{"compound": "HfN", "space_group": "Fm-3m", "system": "free-standing 1.17 nm thick (111) film, 9-atomic-layer slab, Hf termination on both surfaces, 300 K, current ∥ [1-21]", "method": "PBEsol + non-self-consistent spin-orbit coupling on rescaled r2SCAN geometries", "remark": "not checked against measurements; functionals differ widely on its moments", "ballistic conductance per unit width G/W [G₀/nm]": 13.6, "conductance per unit cross-section in the ballistic limit [×10¹⁵ S/m²]": 0.906, "ballistic conductance per unit area relative to bulk": 0.785, "conductivity relative to bulk at the same constant relaxation time": 0.256}
{"compound": "Mo(CH3NCH2)(ads) → Mo(ads) + CH3NCH2(ads) on Mo3Si(110), Si termination, Si precoverage 17.7 nm⁻²", "system": "A = 1.35 nm²", "method": "harmonic transition-state theory on optB88-vdW//rev-vdW-DF2", "remark": "the same calculation in rev-vdW-DF2 missed its lab check on clean surfaces' barriers; the surface itself rearranges; an adsorbed state may be short-lived; the barrier may be too high, as the path starts above the reactants' lowest state; the search may have missed a lower arrangement of the layer; only an estimate, as no saddle converged", "log10 of the backward rate constant in site⁻¹ s⁻¹ at 300 °C and unit coverages": 0.8}
{"compound": "α-cristobalite SiO2(101) with 4.9 single silanols per nm²", "system": "reaction O-MoCl4* + H2O2 → O-MoCl3(OOH)* + HCl (co-reactant's ligand exchange; following O-H* + MoCl5 → O-MoCl4* + HCl; the grafted Mo is bonded to one O of the surface), 1.63 nm² cell", "method": "HSE06-D3(BJ)//r2SCAN+rVV10 with a ωB97M-V cluster correction", "remark": "not checked against measurements; other bonds change too", "reaction energy from separated reactants to separated products [eV]": 0.19, "energy of reaction from isolated reactants to adsorbed products, before any product desorbs [eV]": -0.18, "desorption energy of the gaseous product [eV]": 0.37}
{"compound": "(0001)-oriented β-Si3N4 with surface concentrations of 6.0 × 10¹⁴ NH2/cm² and 6.0 × 10¹⁴ NH/cm²", "system": "Cr atom (in C5CrO5; bonded to 5 C, and to N of the surface) of the adsorbed product of the step Cr(CO)6 → Cr(CO)5* + CO, coverage = 0.67/nm2", "method": "PBEsol ΔSCF on r2SCAN+rVV10 geometries", "remark": "its lab check passed, but had no case like this; its calibration, in a metal, may not carry over; the product may have lower forms; less sure for a transition metal in a compound", "binding energy Eb of the chromium 2p3/2 level with respect to the vacuum level of the surface without adsorbates (calibrated to one measured line) [eV]": 579.01}
{"compound": "ordered Mg0.75Cd0.25Te", "space_group": "P-43m", "system": "interstitial O atom (O_i), ordered phase of the alloy", "method": "DD-RSH-CAM", "remark": "a lower state may be missing; this method missed its lab check", "upper limit of the stable charge-state range [e]": 1, "minimum stable charge state [e]": -2}
{"compound": "amorphous In-Zn-O with In:Zn = 2:1", "system": "O atom (bonded to 4 Zn; 2.84 Å from the defect) at an O vacancy holding one H (charge +1; as H on metal; the missing O was bonded to 3 In and 1 Zn; nearest metals In at 2.0 Å, Zn at 2.2 Å, In at 2.2 Å, In at 2.7 Å and Zn at 3.3 Å)", "method": "r2SCAN", "remark": "such values missed their lab check; a learned potential made the glass", "¹⁷O QCC (C_Q) [MHz]": 2.39, "quadrupolar asymmetry": 0.35}
{"compound": "(21-31) twin boundary in hcp ruthenium containing manganese impurities", "system": "sitting substitutionally on Ru positions, solute excess counted as 3.21 solute atoms per nm²", "method": "PBEsol + Landauer transport", "remark": "the same calculation in r2SCAN missed its lab check on pure metals' clean boundaries; the functionals differ widely on the added resistance; what a magnetic solute adds depends strongly on the functional; may not be converged", "RA_↑ [fΩ m²]": 1.56, "spin-down specific resistance [fΩ m²]": 1.70}
{"compound": "amorphous In-Ga-O with In:Ga = 2:1", "system": "In atom (with a share of the trapped electrons; neighbours O at 2.09, 2.14, 2.22 and 2.40 Å; nearest metal In at 2.76 Å; 2.55 Å from the defect) at interstitial H (charge -1; as a hydroxyl; nearest metals Ga at 2.5 Å, In at 2.5 Å, In at 2.9 Å, In at 2.9 Å and Ga at 2.9 Å)", "method": "LAK ΔSCF on r2SCAN geometries", "remark": "not checked against measurements; a learned potential made the glass; metals trap two of the electrons, and in HSE06 such forms are almost never as stable as charge +1; includes a lasting rearrangement of the glass; without the cell's charged background, about 0.2 eV higher per unit of positive charge", "indium 3d core-level binding energy minus its mean value in the film without defects [eV]": -0.10}
{"compound": "wurtzite AlN", "space_group": "P6_3mc", "system": "C-on-Al substitution (C_Al), total spin moment of 0 μB in the +1 charge state and 1 μB in the 0 charge state", "method": "DD-r2SCAN + one-dimensional multiphonon theory with HSE06 coupling", "remark": "one vibration describes it poorly; the carrier changes its orbital on the way; from an extrapolated curve; near or past the s-wave limit, so it only shows fast capture; such values missed their lab check badly, and real capture can be far faster", "σn(T = 300 K) for direct multiphonon capture of an electron at a defect of charge +1 [cm²]": 1.7e-12}
{"compound": "hydroxylated (-111)-oriented monoclinic HfO2 surface with 2.3 × 10¹⁴ terminal and 2.3 × 10¹⁴ bridging OH per cm²", "system": "band of the O-H stretch of OH bonded to Hf (one mode per cell) at the reacting site before the step O-H* + O-Hf(OH)3* → (O)2Hf(OH)2* + H2O (earlier: HfCl4 binds at O-H and loses Cl as HCl, then H2O replaces the grafted group's Cl with OH, releasing HCl (three times)), simulation cell of 1.3 nm²", "method": "PBEsol", "d_avg of the bonds involved in the stretching mode [angstrom]": 0.963}
{"compound": "layered hexagonal (held flat) GaN with Ca on 18.8% of the cation sites and compensating vacancies on 6.25% of the N sites", "system": "stress-free, one quasi-random Ga39Ca9N45 cell", "method": "r2SCAN+rVV10", "average volume per cation [Å^3]": 23.78, "c-to-a ratio": 1.401}
{"compound": "a 2-atom Re cluster on monolayer MoSe2", "system": "unreacted with the surface", "method": "r2SCAN+rVV10", "remark": "this method missed its lab check; rests on an intact structure that is metastable against reacting with the surface; the flat form isn't level", "relative energy of the upright or heaped isomer with respect to the flat-lying isomer [eV]": -0.64}
{"compound": "amorphous In-Ga oxide (In:Ga = 1:1)", "system": "In atom (neighbours O at 1.99, 2.05 and 2.19 Å; H at 1.76 Å; nearest metal In at 3.21 Å; 1.76 Å from the defect) at an O vacancy holding one H (charge +1; as H on metal; the missing O was bonded to 3 In and 1 Ga; nearest metals In at 2.5 Å, In at 2.5 Å, In at 2.7 Å, Ga at 2.7 Å and In at 3.0 Å)", "method": "LAK on r2SCAN geometries", "remark": "such values missed their lab check, which had only other elements; a learned potential made the glass; includes a lasting rearrangement of the glass", "nuclear quadrupole interaction constant C_Q(¹¹⁵In) [MHz]": 378, "quadrupolar asymmetry": 0.40}
{"compound": "gas-phase dissociative electron attachment e⁻ + InMe(OSiMe3) → In(OSiMe3) + CH3⁻", "method": "CCSD(T)//ωB97X-D3(BJ)", "remark": "not checked against measurements", "thermochemical threshold Eth(0 K) [eV]": 0.44}
{"compound": "an extra Be atom in amorphous Ta50C25N25", "system": "relaxed from the largest voids, mean over sites", "method": "r2SCAN", "remark": "a learned potential made the glass", "on-site magnetic moment of beryllium in its relaxed configuration [μ_B]": 0, "nearest-neighbour distance from Be at its equilibrium position [angstrom]": 1.69}
{"compound": "(0001) GaN capped with Al2O3", "system": "N atom (bonded to 3 Ga at 1.84 Å; 2.1 Å from the defect's centre; 6.1 Å into the GaN from the interface at the N face (000-1) of GaN) at a Ga vacancy (charge -3; 6.1 Å into the GaN from the interface at the Ga face (0001) of GaN) in a stack", "method": "r2SCAN ΔSCF on HSE06 geometries", "remark": "atoms' shifts narrowly missed their lab check; one small model of the interface; the glass has partly ordered", "ΔBE (N 1s, same atom, with defect minus without) [eV]": -2.50}
{"compound": "wurtzite GaN", "space_group": "P63mc", "system": "F on N's site next to Zn on Ga's site, charge +1", "method": "r2SCAN", "remark": "such values missed their lab check, which had only other elements", "Ga 2p binding-energy shift from the defect-free crystal in the initial-state approximation (average of 3 atoms 2.7 Å from the defect center) [eV]": 1.16, "Ga 2p binding-energy shift from the defect-free crystal in the initial-state approximation (average of 2 atoms 3.8 Å from the defect center) [eV]": 0.15, "Ga 2p binding-energy shift from the defect-free crystal in the initial-state approximation (average of 2 atoms 4.0 Å from the defect center) [eV]": 0.17}
{"compound": "Si-I", "system": "substitutional B impurity paired with a substitutional Ga impurity (B_Si–Ga_Si), total spin moment of 0 μB in the 0 charge state and 1 μB in the -1 charge state", "method": "DD-r2SCAN", "remark": "the spin is unsure", "(0/−) CTL above the VBM [eV]": 0.17, "(0/−) CTL below the CBM [eV]": 0.97}
{"compound": "Mo(110) (clean)", "system": "band of the bend of CH bonded to two C and two Mo (mixed with the C-C stretch of CH bonded to two C and two Mo; the highest in wavenumber of 5 such; one mode per cell) at the reacting site after the step C5H5* → C5H4* + H* (earlier: Cp is adsorbed alone), simulation cell of 1.1 nm²", "method": "r2SCAN+rVV10", "remark": "the product may have lower forms", "relative contribution of the named vibration to the band [%]": 46}
{"compound": "Ir(CH3NC(CH3)NCH2)(CO)2 adsorbed on Ir(111) precovered with 6.2 CN per nm²", "system": "A = 1.61 nm²", "method": "r2SCAN+rVV10//rev-vdW-DF2", "remark": "the same calculation in rev-vdW-DF2 missed its lab check on clean surfaces; the layer rearranges into a higher form than its reference, and a lower one may exist; the search may have missed a lower arrangement of the layer; it binds differently on the clean surface", "ΔE_ads relative to the clean surface (positive = weaker adsorption) [eV]": 1.13}
{"compound": "amorphous In-Ga-Zn oxide (In:Ga:Zn = 3:1:2)", "system": "O atom (bonded to 3 In and 1 Zn; 2.38 Å from the defect) at an O vacancy (charge +2; the missing O was bonded to 2 In, 1 Ga and 1 Zn; nearest metals In at 1.9 Å, Ga at 2.0 Å, In at 2.6 Å, In at 2.9 Å and Zn at 3.2 Å)", "method": "HSE06 on r2SCAN geometries", "remark": "such values missed their lab check; a learned potential made the glass; includes a lasting rearrangement of the glass", "¹⁷O QCC (C_Q) [MHz]": 1.02}
{"compound": "gaseous P(SMe)3", "system": "name: tris(methanethiolato)phosphine", "method": "B2GP-PLYP-D3(BJ)//ωB97X-D3(BJ)", "remark": "not checked against measurements", "vertical IE [eV]": 8.24, "IE_ad [eV]": 7.69, "adiabatic electron affinity (AEA) [eV]": 0.12, "vertical detachment energy (VDE) of the anion [eV]": 1.56}
{"compound": "the reaction Al(N(CH3)2)2(Cp)* → Al(N(CH3)2)2* + (Cp)* on Al-terminated Ni2Al3(10-11)", "method": "RPBE//rev-vdW-DF2", "remark": "an adsorbate's ring lies on the surface, and has nearly left its metal", "forward barrier Ea,fwd, referenced to the adsorbed reactant [eV]": 0.59}
{"compound": "amorphous Ga-Zn-O with Ga:Zn = 1:1", "system": "Zn atom (bonded to 4 O and 1 H; to 5 O without the defect; 1.89 Å from the defect) at an O vacancy with one H 2.2 Å away (charge -1; as H on metal; the missing O was bonded to 1 Ga and 3 Zn; the metals nearest to the vacant site are Zn at 1.5 Å, Zn at 1.9 Å, Zn at 2.1 Å, Ga at 2.3 Å and Ga at 3.4 Å)", "method": "r2SCAN", "remark": "such values missed their lab check; a learned potential made the glass; the structure isn't a minimum in HSE06; metals trap two of the electrons; the sign means little, as η is near 1", "⁶⁷Zn quadrupole coupling constant (C_Q) [MHz]": -15.2, "quadrupolar asymmetry": 0.96}